formula & system & method & remark & result \\
\hline
CH3CH(CH3)N on the Ni/Si-terminated (111) surface of NiSi & - & RPBE//rev-vdW-DF2 & the same calculation in rev-vdW-DF2 missed its lab check & formation energy relative to CH4(g), NH3(g) and H2(g) 2.42 eV \\
O-site N dopant in amorphous InGaZnO (In/Ga/Zn = 4/2/3) & on a threefold O site with In neighbors at 2.07, 2.10 and 2.17 Å in the pristine host, Fermi energy at the conduction band edge, with respect to ½N2 and ½O2 & r²SCAN & a learned potential made the glass; not checked against measurements, and a related check on crystals missed; one site in one model & E_form, charge state +1 5.26 eV; E_form, charge state -1 4.59 eV \\